Computed values

Compound	Space group	Case	Theory	Remark	Result	observed
AlBN2	P-4m2	+1% biaxial strain in the (001) plane	PET-OMAD-S (machine-learned potential)	-	average volume per atom 8.1 A^3/atom	-
Br6 Pd1 Se2	P-1, #2	external pressure of 4 GPa	M06-2X	-	theoretical minimum direct band gap 4.602 eV	-
Zn2Ge2P3Sb	C2	-	r²SCAN	without LO-TO splitting	highest optical phonon frequency at Γ 371 cm⁻¹	-
Cd1 Hg3 S1 Te3	Amm2, #38	-	Stillinger-Weber (force field)	-	minimum optical phonon frequency ω_min at the Γ point (imaginary modes negative) 42.08 cm⁻¹	-
Cd2 Hg1 Mg1 Se4	Amm2, #38	-	PET-OMat-S+D3(BJ) (machine-learned potential)	-	average volume per atom 28.2 A^3/atom	-
ordered Hg0.8Cd0.2S	I-4m2, #119	-	PBEsol	-	Hill-averaged shear modulus G_H 15.96 GPa; isotropic Young's modulus in the Voigt–Reuss–Hill (VRH) scheme 44.00 GPa; stiffness matrix element C11 88.42 GPa; stiffness matrix element C12 39.00 GPa; stiffness matrix element C13 54.50 GPa; stiffness matrix element C33 70.39 GPa	-
Fe1 Ni1 Sb1	P-62m, #189	-	PBEsol+DMFT	not the ground state	max. long-lived d moment (PM state) 2.165 Bohr magnetons; highest instantaneous on-site magnetic moment of the d electrons 2.502 Bohr magnetons	-
In1 Nb3	P4/mmm, #123	-	MS-B86bl	doubtful	DOS within ~0.2 eV of E_F 0.629 states/eV per atom; Fermi velocity averaged over the Fermi surface 3.028 10⁵ m/s	-
Hf1 Nb1 O6 Y1	P-31c, #163	-	vdW-DF3-opt1	-	theoretical bandgap energy 3.66 eV	-
Ga1 Ge1 Mn1	P4/nmm, #129	uniaxial [100] strain of -2.4%, laterally clamped	PBEsol	-	net magnetic moment μ 0.57 μ_B/atom	unstrained Ga1 Ge1 Mn1 (Cu2Sb type, P4/nmm): saturation moment per atom 0.553 μB
Ca1 Mg6 Sc1	P-6m2, #187	constrained to the CaMg6Y lattice	PBEsol	-	intrinsic resistivity at 300 K 21.4 micro-ohm cm	-
GaAl3P2As2	Pmm2	at 1.5 GPa	r²SCAN	-	average volume per atom 21.2 A^3/atom	-
vacancy-ordered double perovskite Cs2SnBr6	Fm-3m	-	PBEsol	-	average volume per atom 35.1 A^3/atom	-
Cu2 Si1	Fm-3m, #225	constrained to the Cu2Ge lattice	r²SCAN	-	DOS within ~0.2 eV of E_F 0.380 states/eV per atom; Fermi velocity averaged over the Fermi surface 10.58 10⁵ m/s	-
NaVTe3	C2221	-	HSE06	doubtful: it relaxed to a cell whose proportions differ from the given one's by over 8%	average volume per atom 30.5 A^3/atom	-
ZnO (zinc oxide)	-	+3.6% shear, axes [1-100] and [11-20]	r²SCANh	-	theoretical bandgap energy 2.07 eV	unstrained ZnO (P63mc): band gap 3.2 eV (300 K)